DFT results

Within r2SCAN+rVV10, cubic rocksalt (B1) Al0.75Sc0.25N doped with zirconium on 6.25% of the cation sites, charge-balanced by vacancies on 2.08% of the cation sites (relaxed lattice parameters and positions (zero stress), one Al32Sc12Zr3N48 SQS, no configurational averaging) (remark: not checked against measurements) is found to have an a lattice parameter of 4.218 Å.
Within LDA, layered hexagonal phase of AlN containing calcium at 8.33% and titanium at 8.33% of the cation sites, constrained to stay flat (relaxed lattice parameters and positions (zero stress), one Al40Ca4Ti4N48 SQS, no configurational averaging) (remark: not checked against measurements) is found to have an a lattice parameter of 3.345 Å and a lattice parameter c of 4.182 Å.
zinc blende Al0.83Sc0.17N with Gd on 16.7% of the cation sites (stress-free, one quasi-random Al32Sc8Gd8N48 cell) was studied in LDA (remark: not checked against measurements), where its a lattice parameter equals 4.566 Å.
a rutile-based superlattice of TiO2 and HfO2 layered parallel to the (100) plane (repeated bilayer of 2 and 2 cation planes, free of stress, Pc, expressed in the ideal rutile basis) was studied in LDA (remark: not checked against measurements), where its unit cell parameter a equals 4.667 Å, its b-axis length equals 4.661 Å, its c equals 3.095 Å, its volume per formula unit equals 33.67 Å³ and its max(abs(α − 90°), abs(β − 90°), abs(γ − 90°)) equals 0.1 deg.